DFT results

At the EV93 level, BaCaAl4O8 (Pm) (-2.25% biaxial strain in the (100) plane, other dimensions held) shows a strong optical absorption onset E_onset at 10 μm⁻¹ of 6.069 eV, a R(589 nm) of 8.839 %, an index of refraction at 589 nm of 1.846, a k (589 nm) of 0.000, an index of refraction at 193 nm of 2.210 and a k (193 nm) of 0.225.